Computed values

| formula | space group | case | functional | remark | result |
|---|---|---|---|---|---|
| Cd3ZnTe4 | I-42m | - | a thermal average over PBEsol's bands (fitted to HSE06's, with spin-orbit coupling) | - | electrons' conductivity mass on HSE06's bands 0.114 mₑ; holes' conductivity mass on HSE06's bands 0.516 mₑ |
| LN-type ZnSnO3 | - | carriers: electrons | a thermal average over PBEsol's bands (fitted to HSE06's) | - | electrons' conductivity mass on HSE06's bands 0.245 mₑ |
| omeiite (OsAs2) | Pnnm | carriers: electrons | a thermal average over PBEsol's bands (fitted to HSE06's, with spin-orbit coupling) | - | electrons' conductivity mass on HSE06's bands 0.778 mₑ |
| ordered In0.4Al0.6Sb | C2 | carriers: electrons | a thermal average over PBEsol's bands (fitted to HSE06's, with spin-orbit coupling) | not converged | electrons' conductivity mass on HSE06's bands 0.165 mₑ |